[HSE06] CeSc₃(BO₃)₄ [#155]: computed band gap Eg = 4.8 eV